DFT results

monoclinic AgCu2PO4 in P2/c, no. 13
functional: r²SCAN+rVV10
formation energy: -1.27 eV/atom

double perovskite Cs2AgInF6 in Fm-3m, no. 225
functional: HSEsol
formation energy: -2.50 eV/atom

orthorhombic Sc2Ag3Ge3 in Imma, no. 74
functional: r²SCAN
formation energy: -0.41 eV/atom

rhombohedral YMoSbO7 in R-3, no. 148
functional: r²SCAN+rVV10
formation energy: -2.37 eV/atom